Computed values

## 2-atom tin cluster supported on β-Si$_{3}$N$_{4}$(10$\bar{1}$0) bearing 4.5 NH$_{2}$ and 4.5 NH per square nanometre, lowest-energy 2D structure, lying flat
r2SCAN+rVV10 results
remark: may include a change of the surface itself
shortest Sn-Sn distance within the cluster: 2.75 Å
shortest distance to a surface N atom: 2.38 Å
net Bader charge on the cluster: -0.07 e
net Hirshfeld spin moment on the cluster: 0.0 μB
adhesion energy against the free cluster frozen in this shape (positive if bound): 1.62 eV

## 4-atom Sn cluster on CH$_{3}$-terminated Si(111), with one CH$_{3}$ per top-layer Si atom, lowest-energy non-flat-lying structure
r2SCAN+rVV10 results
shortest Sn-Sn distance within the cluster: 2.82 Å
shortest distance to a surface H atom: 3.33 Å
net Bader charge on the cluster: 0.04 e
net Hirshfeld spin moment on the cluster: 0.0 μB
adhesion energy against the free cluster frozen in this shape (positive if bound): 0.31 eV